Calculated properties

Ca8Cr3RhV4O24 (P-1) by derived from Berry phases for the Born charges (r2SCAN+U) -> largest principal Born effective charge of V 10.81 e
Ca4CrRhV2O12 (No. 2) by derived from Berry phases for the Born charges (r2SCAN+U) -> largest principal Born effective charge of V 10.82 e
Sr2TiVO6 (No. 139) by derived from Berry phases for the Born charges (r2SCAN+U) -> largest principal Born effective charge of V 7.74 e